Simulation summary

According to r²SCAN, Si on C's site at the Lomer edge dislocation in C in Fd-3m (Burgers vector 1/2⟨110⟩, line along ⟨110⟩, glide plane (001), core structure: 5/7 ring, one defect per 10.1 Å of line) (remark: the crystal between the cell's cores is strongly sheared) has a shortest interatomic distance from Si in the bulk crystal (charge state 0) of 1.72 Å, a Löwdin atomic charge on Si in the bulk (q = 0) of 1.27 e and a bulk defect relaxation volume (q = 0) of 9.0 Å³.

At the r²SCAN level, Si on Ga's site at the Ga core of the 90° Shockley partial in GaP in F-43m, No. 216 (Burgers vector 1/6⟨112⟩, line along ⟨110⟩, glide plane (111), core structure: glide set, with the double-period reconstruction, one defect per 15.4 Å of line) shows a dNN(Si) at the dislocation core, q = +1 of 2.26 Å, a net atomic charge of Si at the dislocation core from Löwdin population analysis, charge state +1 of 0.32 e, a lowest-energy site to core center distance (q = +1) of 1.0 Å and a ΔV/V (Voronoi) of its most favorable site in the clean core (q = +1) of 1.6 %.

According to PBEsol, Si on Zr's site at the prismatic ⟨a⟩ edge dislocation in Zr in P6_3/mmc, No. 194 (Burgers vector 1/3⟨11-20⟩, line along [0001], glide plane (1-100), one defect per 10.2 Å of line) has a shortest bond length of Si at the dislocation core of 2.74 Å, a Löwdin Q(Si), core site of -0.41 e, a distance of the lowest-energy site from the dislocation core centre of 1.8 Å and a ΔV/V (Voronoi) of its most favorable site in the clean core of -4.2 %.